Computed values

| Compound | Space group | Case | Method | Remark | Result |
|---|---|---|---|---|---|
| MoCr3Al2C2 | P3m1 | - | hybrid DFT (HSE06) | - | DOS within ~0.2 eV of EF 0.328 states/eV per atom; polycrystalline shear modulus in the Voigt-Reuss-Hill approximation 157.4 GPa; VRH Young's modulus 380.8 GPa; elastic constant C11 426.8 GPa; elastic constant C12 102.8 GPa; elastic constant C13 129.8 GPa |
| MoIr7 | P-6m2 | on the lattice of MoCo7 | DFT (PBEsol) | doubtful | DOS within ~0.2 eV of EF 0.642 states/eV per atom |
| BaAg2Bi4 | Cmmm | - | optB88-vdW | doubtful | DOS within ~0.2 eV of EF 0.448 states/eV per atom |
| HfTiVTe6 | P3m1 | - | DFT (LDA) | - | DOS within ~0.2 eV of EF 0.589 states/eV per atom; spin polarisation near the Fermi level 37.89 %; highest spin magnetic moment among all atomic sites 1.246 μ_B |